Relaxed structures from a DFT study of a Ga dangling bond (backed by three As) near the interface of Al2O3 on In0.5Ga0.5As(110)

They can include metastable forms and reference structures, such as a clean host or a free molecule. Learned potentials proposed many of the starting structures, and made any amorphous part.

A reaction's end (Al60As54Ga30H6In24O90), relaxed in r2SCAN:
264
Lattice="11.849 0 0 0 12.4576 0 0.4713 -0.3127 30.4117" pbc="T T T"
As 1.664 4.137 0.12
As 1.633 8.243 0.166
As 7.357 8.27 0.17
As 1.643 12.452 0.293
As 7.816 4.153 0.432
Ga 3.101 6.205 0.471
Ga 9.066 1.909 0.651
Ga 8.893 6.464 0.662
Ga 8.933 10.033 0.727
Ga 2.781 2.111 0.841
Ga 2.745 10.309 0.785
As 7.726 12.287 0.794
H 8.538 12.3 2.074
In 0.234 4.137 2.335
In 0.283 8.229 2.422
In 6.12 4.178 2.496
As 10.447 6.207 2.546
In 6.059 8.222 2.457
In 0.177 12.367 2.479
As 10.496 2.039 2.62
As 4.464 2.128 2.611
As 4.437 6.175 2.568
As 10.455 10.25 2.63
As 4.408 10.269 2.585
In 5.848 12.408 2.691
Ga 9.013 2.027 4.64
As 1.702 4.126 4.558
As 7.675 4.115 4.611
Ga 3.132 6.162 4.649
Ga 9.049 6.193 4.624
As 1.749 8.226 4.605
As 7.646 8.247 4.567
Ga 9.006 10.321 4.647
As 1.739 12.406 4.606
Ga 3.072 2.063 4.681
Ga 3.078 10.314 4.672
As 7.616 12.408 4.657
In 0.136 -0.043 6.68
As 4.456 2.038 6.739
As 10.377 2.023 6.707
In 0.126 4.102 6.657
In 6.077 4.103 6.705
As 4.469 6.167 6.717
As 10.381 6.177 6.707
In 6.069 8.241 6.67
In 0.125 8.252 6.662
As 4.476 10.325 6.7
As 10.382 10.338 6.694
In 6.056 -0.04 6.765
As 1.715 8.26 8.748
As 7.67 8.255 8.75
Ga 3.089 10.331 8.744
As 1.729 -0.044 8.763
As 7.662 -0.04 8.826
Ga 3.082 2.042 8.81
Ga 9.028 2.032 8.796
As 1.709 4.107 8.759
As 7.662 4.101 8.797
Ga 3.078 6.181 8.762
Ga 9.028 6.179 8.793
Ga 9.024 10.341 8.762
In 11.986 -0.034 10.848
As 4.459 6.173 10.808
In 6.058 8.241 10.816
As 4.485 10.332 10.77
As 10.379 10.344 10.82
In 6.044 -0.025 10.897
As 4.443 2.037 10.893
As 10.376 2.039 10.878
In 6.058 4.103 10.881
In 11.996 4.096 10.872
As 10.398 6.175 10.871
In 11.989 8.267 10.851
Ga 3.169 10.343 12.84
Ga 8.935 10.375 12.826
As 1.764 -0.069 12.911
Ga 8.981 2.05 12.945
As 1.772 4.103 12.941
Ga 3.122 6.183 12.875
Ga 9.021 6.181 12.942
As 7.651 8.245 12.895
As 1.772 8.273 12.9
As 7.6 0.003 12.996
Ga 3.122 2.018 13.008
As 7.613 4.13 13
In 11.841 -0.087 14.836
As 10.272 10.304 14.844
As 4.595 10.419 14.838
In 11.972 8.355 14.946
As 10.433 2.064 14.958
In 12.033 4.102 15.016
As 4.386 6.189 14.988
As 10.454 6.196 14.986
In 6.046 8.23 14.967
In 6.003 4.107 15.113
As 4.455 2.014 15.154
In 6.247 0.014 15.293
Ga 2.586 6.456 16.705
Ga 3.038 10.446 16.715
As 1.56 -0.027 16.918
Ga 8.933 10.282 16.916
Ga 2.793 2.059 17.015
As 7.916 3.863 16.979
Ga 9.039 6.041 16.997
As 7.602 8.079 17.143
H 4.316 8.354 17.055
As 1.435 8.56 17.14
Ga 9.574 1.803 17.29
As 1.47 4.268 17.302
As 7.815 -0.005 17.437
H 4.981 8.475 17.367
H 4.003 10.64 17.965
H 7.157 4.026 18.281
O 10.329 9.98 18.285
O 3.465 6.581 18.401
O 10.807 2.805 18.456
O 3.394 1.436 18.898
O 9.976 5.535 18.86
O 10.451 0.469 19.06
Al 11.335 4.422 19.092
O 4.966 4.044 19.158
Al 10.976 11.333 19.208
Al 2.096 0.131 19.287
Al 3.77 5.249 19.456
Al 3.839 7.818 19.601
Al 7.035 8.427 19.617
O 5.139 9.008 19.602
Al 9.733 9.085 19.717
O 8.041 9.857 19.681
O 0.789 11.167 19.721
O 8.753 7.643 19.873
Al 11.159 1.805 19.969
Al 4.017 2.651 20.005
O 6.26 11.545 20.075
O 1.1 1.346 20.282
O 2.755 4.042 20.261
Al 8.996 6.01 20.255
Al 4.841 10.602 20.336
O 3.186 11.271 20.268
O 5.932 2.276 20.423
Al 6.237 3.993 20.407
O 0.703 5.684 20.427
O 2.285 8.353 20.377
O 7.345 5.364 20.546
O 4.531 6.479 20.537
Al 1.872 10.097 20.545
O 10.939 3.59 20.744
O 11.275 8.522 20.668
Al 6.311 0.653 20.771
O 10.061 10.724 20.765
Al 8.095 11.179 20.767
Al 0.777 7.377 20.909
O 8.042 0.505 21.116
O 6.695 7.93 21.396
Al 1.639 4.59 21.515
Al 5.943 6.301 21.622
O 10.665 1.18 21.705
O 3.544 2.114 21.692
Al 1.851 1.763 21.811
O 5.442 4.478 21.932
O 9.819 5.914 21.879
Al 11.162 9.934 21.98
O 5.244 0.392 22.095
O 4.966 10.168 22.112
Al 9.005 1.387 22.242
O 1.169 9.958 22.162
Al 10.204 4.18 22.252
O 7.751 10.464 22.398
O 1.13 3.175 22.546
O 8.736 3.123 22.614
Al 6.444 9.238 22.551
O 2.612 5.423 22.727
O 0.557 7.065 22.721
O 1.409 0.477 22.978
Al 4.817 1.953 23.013
Al 10.615 7.134 23.011
Al 11.461 0.403 23.074
O 5.191 6.577 23.186
O 10.404 8.862 23.184
Al 4.75 11.585 23.25
O 11.015 11.224 23.305
Al 4.314 5.012 23.351
O 8.925 0.419 23.724
O 11.122 4.368 23.736
Al 1.952 9.651 23.722
O 2.88 8.168 23.831
O 6.443 1.948 23.905
Al 1.952 6.607 23.925
Al 7.946 11.363 23.954
Al 7.589 3.284 24.119
O 4.265 3.4 24.062
O 3.198 10.877 24.147
O 4.085 0.716 24.178
O 6.124 8.724 24.187
O 6.248 11.664 24.204
Al 0.458 2.974 24.324
O 11.173 1.537 24.389
Al 4.516 7.639 24.413
Al 2.339 0.549 24.505
O 10.114 6.698 24.634
Al 10.701 10.019 24.605
O 6.926 4.744 24.655
O 3.585 6.016 24.92
O 0.683 9.664 24.917
O 2.055 2.221 24.98
O 8.847 10.248 24.964
Al 9.493 1.257 25.244
Al 5.994 0.644 25.29
Al 11.223 5.322 25.277
O 8.815 2.902 25.358
O 0.895 6.386 25.4
Al 3.687 2.777 25.599
O 12.082 3.828 25.88
Al 6.543 8.506 25.906
O 7.713 0.452 25.976
Al 3.32 11.013 25.986
O 2.046 -0.217 26.058
O 7.514 7.008 26.077
O 4.81 8.173 26.136
Al 9.264 7.024 26.167
Al 6.845 5.305 26.287
O 4.926 11.463 26.322
O 5.019 1.799 26.354
O 10.761 10.316 26.376
Al 3.771 5.601 26.652
O 2.984 3.978 26.755
O 10.185 5.638 26.774
O 2.512 9.698 26.834
Al 0.644 9.942 26.774
Al 8.972 10.092 26.794
O 10.077 1.401 26.894
O 7.125 9.813 26.937
O 5.366 5.425 27.077
Al 1.173 6.813 27.147
Al 8.978 3.043 27.161
Al 1.316 3.662 27.282
O 9.442 8.364 27.294
O 2.891 6.954 27.441
O 7.727 4.306 27.485
Al 3.728 8.557 27.533
O 12.139 8.271 27.585
Al 7.917 0.334 27.742
Al 5.75 10.73 27.709
Al 1.755 0.308 27.843
O 0.939 1.962 27.831
O 0.732 5.27 27.96
O 0.49 11.446 27.968
O 9.069 11.457 27.99
Al 4.963 1.213 28.1
O 3.394 0.557 28.247
O 6.278 -0.126 28.315
Al 11.081 1.845 28.252
O 8.028 1.988 28.28
O 10.398 3.495 28.323
Al 10.847 5.2 28.362
O 4.726 9.58 28.499
Al 10.659 8.247 28.629
Al 10.718 11.473 28.796
Al 6.945 3.325 28.861
O 5.422 2.575 29.047
O 10.507 6.6 29.36
O 10.696 0.699 29.513
O 10.583 9.805 29.497
H 4.649 5.903 29.741

A reaction's end (Al60As54Ga30H6In24O90), relaxed in r2SCAN:
264
Lattice="11.849 0 0 0 12.4576 0 0.4713 -0.3127 30.4117" pbc="T T T"
As 1.643 4.121 0.136
As 1.621 8.23 0.176
As 7.355 8.272 0.172
As 1.623 12.427 0.311
As 7.819 4.161 0.439
Ga 3.084 6.185 0.479
Ga 9.069 1.918 0.65
Ga 8.895 6.473 0.665
Ga 8.928 10.046 0.723
Ga 2.728 10.291 0.819
As 7.722 12.294 0.796
Ga 2.746 2.087 0.86
H 8.525 12.308 2.081
In 0.214 4.12 2.35
In 0.27 8.214 2.429
In 6.107 4.155 2.494
In 6.05 8.2 2.458
In 0.159 12.346 2.498
As 10.479 2.021 2.637
As 4.446 2.106 2.616
As 4.424 6.152 2.572
As 10.434 6.194 2.558
As 4.396 10.244 2.614
As 10.435 10.231 2.64
In 5.833 12.386 2.691
As 1.682 4.092 4.572
As 7.653 4.076 4.617
Ga 9.024 6.158 4.63
As 1.733 8.193 4.612
As 7.619 8.211 4.582
As 1.719 12.37 4.627
Ga 3.053 2.027 4.689
Ga 8.992 1.989 4.655
Ga 3.116 6.127 4.652
Ga 3.061 10.281 4.703
Ga 8.981 10.283 4.654
As 7.591 12.371 4.665
As 10.352 1.968 6.727
In 6.052 4.047 6.71
In 11.947 4.051 6.665
As 4.445 6.113 6.724
As 10.353 6.127 6.714
In 6.041 8.19 6.688
In 11.947 8.202 6.66
As 4.448 10.275 6.743
As 10.353 10.285 6.703
In 0.11 12.359 6.698
As 4.426 1.986 6.751
In 6.028 12.367 6.772
As 1.686 8.186 8.746
Ga 3.036 1.97 8.814
Ga 9.001 1.957 8.82
As 1.667 4.037 8.776
As 7.635 4.026 8.805
Ga 3.048 6.106 8.764
Ga 8.995 6.108 8.797
As 7.638 8.185 8.773
Ga 3.056 10.259 8.794
Ga 8.993 10.27 8.771
As 1.689 12.338 8.791
As 7.629 12.345 8.836
As 4.441 6.082 10.799
In 6.03 8.158 10.848
In 11.943 8.174 10.831
As 4.445 10.238 10.84
As 10.335 10.252 10.835
As 4.395 1.943 10.891
As 10.338 1.936 10.917
In 6.017 3.994 10.877
In 11.947 4.005 10.891
As 10.345 6.084 10.88
In 6 12.343 10.898
In 11.955 12.323 10.887
Ga 8.881 10.269 12.84
As 1.74 4.003 12.949
Ga 8.921 6.042 12.922
Ga 3.098 6.074 12.853
As 1.732 8.15 12.873
Ga 3.134 10.214 12.931
As 1.75 12.275 12.945
As 7.534 -0.121 13.011
Ga 3.089 1.918 13.011
Ga 8.953 1.917 12.999
As 7.551 3.982 13.005
As 7.585 8.136 12.952
In 11.8 8.138 14.787
As 10.255 10.207 14.826
As 10.324 6.003 14.947
In 11.877 12.237 14.908
As 10.459 1.931 14.996
In 12.019 4.002 15.041
As 4.356 6.068 14.968
As 4.482 10.23 15.024
As 4.438 1.899 15.147
In 5.984 3.994 15.149
In 6.001 8.107 15.062
In 6.191 -0.122 15.315
Ga 2.555 6.313 16.648
Ga 2.734 9.9 16.746
Ga 8.95 10.221 16.911
Ga 2.811 1.932 17.019
As 7.914 3.77 17.001
Ga 8.991 5.975 17.028
As 1.66 12.196 16.979
As 1.054 8.159 17.065
As 7.585 8.03 17.185
Ga 9.609 1.722 17.33
As 1.486 4.139 17.318
As 7.831 -0.077 17.408
H 4.514 11.614 17.855
H 5.233 11.752 18.009
O 3.548 6.656 18.244
H 3.466 9.451 18.192
H 7.165 3.859 18.317
O 10.369 9.997 18.28
O 10.787 2.827 18.468
O 3.4 1.472 18.913
O 9.966 5.543 18.85
O 10.491 0.495 19.014
O 4.981 4.114 19.116
Al 11.334 4.441 19.097
Al 11.02 11.355 19.194
Al 2.122 0.148 19.323
Al 3.818 5.372 19.393
Al 3.861 8.003 19.363
Al 7.071 8.482 19.629
O 5.266 9.103 19.58
Al 9.769 9.129 19.727
O 8.088 9.907 19.683
O 0.812 11.198 19.782
O 8.793 7.689 19.872
Al 11.172 1.835 19.968
Al 4.02 2.741 19.979
O 6.321 11.606 20.121
O 2.797 4.154 20.222
O 3.246 11.279 20.228
O 1.116 1.384 20.276
Al 9.006 6.054 20.251
O 2.291 8.379 20.305
O 5.94 2.344 20.42
Al 6.246 4.065 20.368
O 0.695 5.717 20.403
O 4.555 6.644 20.411
Al 4.914 10.645 20.377
O 7.353 5.426 20.514
Al 1.925 10.111 20.545
O 10.949 3.62 20.747
O 11.301 8.569 20.672
Al 6.342 0.727 20.79
O 10.1 10.78 20.761
Al 8.128 11.235 20.767
Al 0.804 7.416 20.873
O 8.077 0.575 21.114
O 6.745 7.985 21.405
Al 1.669 4.652 21.487
Al 5.905 6.398 21.556
O 10.689 1.208 21.69
O 3.556 2.188 21.668
Al 1.868 1.82 21.801
O 5.411 4.579 21.865
O 9.837 5.96 21.87
Al 11.207 9.982 21.971
O 5.245 0.444 22.087
O 5.003 10.213 22.137
Al 9.037 1.443 22.246
Al 10.226 4.233 22.247
O 1.219 9.987 22.162
O 7.786 10.521 22.403
O 1.152 3.237 22.523
O 8.763 3.175 22.619
Al 6.491 9.281 22.563
O 2.629 5.478 22.712
O 0.582 7.106 22.7
O 1.438 0.529 22.965
Al 4.826 2.007 22.995
Al 10.642 7.185 22.995
Al 11.491 0.446 23.064
O 5.181 6.652 23.139
O 10.437 8.913 23.178
Al 4.331 5.074 23.321
O 11.058 11.269 23.304
Al 4.774 11.638 23.258
O 8.957 0.469 23.724
O 11.146 4.418 23.729
Al 1.978 9.697 23.728
O 2.901 8.217 23.843
O 6.463 2.003 23.887
Al 1.97 6.657 23.91
O 4.291 3.458 24.036
Al 7.973 11.417 23.958
Al 7.613 3.336 24.115
O 3.217 10.934 24.148
O 4.105 0.773 24.17
O 6.161 8.763 24.194
O 6.274 11.725 24.203
Al 0.484 3.03 24.307
O 11.2 1.59 24.37
Al 4.541 7.687 24.403
Al 2.362 0.595 24.496
O 10.141 6.747 24.624
Al 10.727 10.063 24.6
O 6.933 4.789 24.653
O 3.62 6.058 24.907
O 0.707 9.709 24.92
O 2.078 2.273 24.961
O 8.873 10.299 24.963
Al 9.527 1.312 25.237
Al 6.025 0.711 25.277
Al 11.248 5.37 25.268
O 8.838 2.952 25.355
O 0.921 6.431 25.392
Al 3.711 2.83 25.575
O 12.105 3.873 25.869
Al 6.567 8.541 25.912
O 7.734 0.505 25.97
Al 3.335 11.059 25.987
O 2.067 -0.164 26.052
O 7.539 7.044 26.078
O 4.831 8.212 26.13
Al 9.29 7.066 26.159
O 5.032 1.843 26.343
Al 6.864 5.345 26.288
O 4.941 11.497 26.321
O 10.783 10.351 26.376
Al 3.796 5.646 26.64
O 3.007 4.023 26.74
O 10.213 5.681 26.766
O 2.53 9.743 26.836
Al 0.662 9.977 26.775
Al 8.995 10.131 26.792
O 10.107 1.449 26.887
O 7.148 9.853 26.936
O 5.387 5.472 27.081
Al 1.196 6.852 27.142
Al 9 3.085 27.16
Al 1.338 3.701 27.266
O 9.463 8.402 27.292
O 2.913 6.995 27.433
O 7.747 4.344 27.484
Al 3.75 8.597 27.523
O 12.16 8.307 27.586
Al 7.931 0.373 27.735
Al 5.767 10.766 27.705
Al 1.771 0.351 27.829
O 0.957 2.004 27.823
O 0.758 5.307 27.955
O 0.507 11.489 27.965
O 9.088 11.5 27.985
Al 4.972 1.25 28.092
O 6.293 -0.087 28.308
O 3.405 0.59 28.262
Al 11.1 1.887 28.255
O 8.053 2.025 28.275
O 10.417 3.537 28.323
Al 10.872 5.24 28.356
O 4.75 9.61 28.495
Al 10.678 8.279 28.628
Al 10.735 11.509 28.796
Al 6.962 3.357 28.855
O 5.439 2.613 29.029
O 10.521 6.632 29.36
O 10.707 0.737 29.513
O 10.59 9.838 29.497
H 4.627 5.88 29.744

A reaction's end (Al60As54Ga30H6In24O90), relaxed in HSE06:
264
Lattice="11.849 0 0 0 12.4576 0 0.4713 -0.3127 30.4117" pbc="T T T"
As 1.657 4.15 0.149
As 1.63 8.248 0.192
As 7.356 8.269 0.188
As 1.639 0.005 0.31
As 7.809 4.145 0.437
Ga 3.102 6.212 0.492
Ga 9.067 1.911 0.654
Ga 8.894 6.46 0.667
Ga 8.945 10.027 0.733
Ga 2.736 10.318 0.82
As 7.746 12.284 0.832
Ga 2.772 2.122 0.872
H 8.57 12.296 2.106
In 0.233 4.147 2.357
In 0.282 8.234 2.442
In 6.122 4.184 2.507
In 6.065 8.229 2.474
In 0.177 12.379 2.492
As 10.499 2.049 2.626
As 4.471 2.135 2.63
As 4.448 6.184 2.585
As 10.448 6.214 2.557
As 4.417 10.277 2.605
As 10.463 10.259 2.639
In 5.851 12.415 2.701
As 1.735 -0.04 4.619
Ga 9.013 2.039 4.645
As 1.699 4.138 4.575
As 7.672 4.127 4.619
Ga 9.047 6.206 4.633
As 1.746 8.238 4.62
As 7.643 8.262 4.583
As 7.612 -0.036 4.666
Ga 3.073 2.074 4.697
Ga 3.134 6.174 4.662
Ga 3.079 10.327 4.688
Ga 9.007 10.335 4.655
In 0.135 -0.027 6.691
As 10.382 2.039 6.711
In 0.125 4.119 6.669
In 6.075 4.119 6.71
As 4.474 6.184 6.73
As 10.385 6.194 6.716
In 0.123 8.27 6.673
In 6.068 8.258 6.683
As 4.48 10.343 6.716
As 10.386 10.355 6.704
In 6.057 -0.023 6.773
As 4.461 2.053 6.753
As 1.722 -0.025 8.774
As 7.656 -0.021 8.835
Ga 3.08 2.06 8.821
Ga 9.027 2.05 8.798
As 1.704 4.126 8.77
As 7.657 4.119 8.799
Ga 3.076 6.201 8.772
Ga 9.026 6.197 8.8
As 1.709 8.279 8.758
As 7.664 8.274 8.762
Ga 3.086 10.35 8.757
Ga 9.022 10.36 8.772
As 4.461 6.195 10.817
In 6.054 8.264 10.826
As 4.486 10.354 10.784
As 10.38 10.364 10.832
In 6.041 -0.005 10.905
In 11.984 -0.017 10.859
As 4.443 2.057 10.905
As 10.38 2.058 10.877
In 6.052 4.123 10.875
In 11.993 4.117 10.88
As 10.4 6.196 10.877
In 11.985 8.288 10.857
Ga 8.931 10.394 12.838
As 1.751 -0.05 12.927
Ga 8.975 2.068 12.935
As 1.767 4.124 12.947
Ga 3.116 6.208 12.882
Ga 9.017 6.201 12.945
As 1.763 8.296 12.904
As 7.641 8.263 12.905
Ga 3.166 10.365 12.856
As 7.591 0.022 13.003
Ga 3.115 2.034 13.018
As 7.606 4.149 12.988
In 11.833 -0.07 14.856
As 10.434 2.088 14.939
In 11.971 8.374 14.95
As 10.272 10.321 14.859
As 4.603 10.435 14.851
In 12.026 4.127 15.015
As 4.38 6.207 14.996
As 10.451 6.219 14.991
In 6.041 8.247 14.978
In 5.985 4.123 15.082
As 4.451 2.028 15.161
In 6.246 0.034 15.303
Ga 2.573 6.457 16.717
Ga 3.041 10.441 16.724
As 1.568 -0.026 16.92
Ga 8.936 10.303 16.936
Ga 2.787 2.065 17.028
As 7.882 3.906 16.95
Ga 9.023 6.074 16.997
H 4.313 8.342 17.071
As 1.429 8.566 17.143
Ga 9.515 1.866 17.236
As 7.59 8.111 17.155
As 1.445 4.267 17.31
As 7.815 0.024 17.445
H 4.974 8.489 17.388
H 3.997 10.629 17.988
H 7.105 4.04 18.241
O 10.319 9.977 18.309
O 10.752 2.787 18.45
O 3.454 6.58 18.411
O 3.376 1.446 18.907
O 9.948 5.533 18.858
O 10.439 0.446 19.099
Al 11.288 4.397 19.072
O 4.957 4.045 19.171
Al 10.97 11.323 19.236
Al 2.081 0.133 19.294
Al 3.766 5.254 19.469
Al 3.829 7.825 19.6
Al 7.023 8.436 19.632
O 5.129 9.014 19.616
Al 9.72 9.088 19.74
O 8.031 9.862 19.702
O 0.786 11.163 19.73
O 8.738 7.645 19.877
Al 11.136 1.793 19.966
Al 4.003 2.657 20.016
O 6.251 11.553 20.087
O 1.083 1.347 20.284
O 2.75 4.05 20.267
Al 8.983 6.013 20.261
Al 4.833 10.608 20.349
O 3.178 11.272 20.276
O 5.92 2.283 20.44
Al 6.218 4 20.424
O 0.707 5.699 20.447
O 2.277 8.358 20.38
O 4.528 6.488 20.535
O 7.333 5.364 20.555
Al 1.869 10.098 20.554
O 10.918 3.591 20.73
O 11.262 8.517 20.69
Al 6.301 0.659 20.785
O 10.052 10.71 20.788
Al 8.084 11.183 20.786
Al 0.774 7.384 20.925
O 8.029 0.506 21.136
O 6.685 7.936 21.407
Al 1.631 4.602 21.517
Al 5.929 6.309 21.627
O 10.654 1.196 21.718
O 3.526 2.117 21.697
Al 1.831 1.772 21.81
O 5.426 4.492 21.939
O 9.812 5.915 21.88
Al 11.159 9.927 21.996
O 5.226 0.398 22.101
O 4.958 10.177 22.125
Al 10.2 4.181 22.247
O 1.165 9.953 22.169
Al 8.996 1.395 22.252
O 7.737 10.47 22.415
O 1.115 3.186 22.541
O 8.728 3.128 22.622
Al 6.433 9.244 22.562
O 2.601 5.426 22.737
O 0.552 7.072 22.735
O 1.392 0.492 22.982
Al 4.8 1.956 23.015
Al 10.613 7.136 23.015
Al 11.446 0.409 23.08
O 5.174 6.581 23.189
O 10.405 8.863 23.206
O 11.016 11.227 23.311
Al 4.74 11.593 23.259
Al 4.299 5.018 23.354
O 8.922 0.424 23.731
O 11.114 4.37 23.732
Al 1.943 9.656 23.733
O 2.869 8.173 23.845
O 6.43 1.955 23.906
Al 1.944 6.611 23.932
Al 7.937 11.374 23.967
Al 7.58 3.285 24.125
O 4.255 3.405 24.06
O 4.071 0.722 24.18
O 6.114 8.719 24.193
O 3.183 10.889 24.15
O 6.239 11.675 24.208
Al 0.447 2.978 24.316
O 11.162 1.543 24.392
Al 4.505 7.64 24.416
Al 2.327 0.554 24.504
O 10.104 6.691 24.632
Al 10.699 10.029 24.615
O 6.917 4.74 24.667
O 3.575 6.018 24.922
O 0.677 9.678 24.928
O 2.044 2.227 24.977
O 8.849 10.267 24.971
Al 9.485 1.268 25.243
Al 5.986 0.658 25.286
Al 11.216 5.323 25.272
O 8.802 2.905 25.364
O 0.886 6.386 25.403
Al 3.676 2.778 25.593
O 12.074 3.83 25.87
Al 6.533 8.493 25.91
O 7.701 0.459 25.971
Al 3.305 11.025 25.989
O 2.034 -0.207 26.057
O 7.506 6.998 26.081
O 4.801 8.162 26.135
Al 9.255 7.016 26.162
Al 6.833 5.296 26.296
O 4.913 11.458 26.318
O 5.001 1.796 26.351
O 10.756 10.309 26.388
O 2.975 3.98 26.749
Al 3.762 5.604 26.652
O 10.178 5.634 26.767
O 2.504 9.704 26.835
Al 0.638 9.942 26.781
Al 8.965 10.087 26.794
O 10.065 1.403 26.892
O 7.119 9.804 26.929
O 5.353 5.425 27.078
Al 1.163 6.81 27.148
Al 8.963 3.037 27.166
Al 1.306 3.661 27.265
O 9.434 8.357 27.285
O 2.88 6.956 27.441
O 7.709 4.292 27.493
Al 3.719 8.559 27.524
O 12.134 8.268 27.589
Al 7.905 0.33 27.733
Al 5.742 10.722 27.695
Al 1.745 0.312 27.841
O 0.928 1.968 27.832
O 0.724 5.263 27.955
O 0.484 11.45 27.97
O 9.056 11.455 27.984
Al 4.95 1.198 28.092
O 3.383 0.542 28.249
Al 11.07 1.845 28.247
O 6.27 -0.137 28.304
O 8.024 1.977 28.285
O 10.387 3.495 28.319
Al 10.839 5.197 28.352
O 4.725 9.571 28.485
Al 10.648 8.244 28.62
Al 10.706 11.472 28.783
Al 6.936 3.306 28.867
O 5.419 2.553 29.041
O 10.498 6.596 29.349
O 10.684 0.698 29.504
O 10.568 9.804 29.486
H 4.65 5.91 29.755
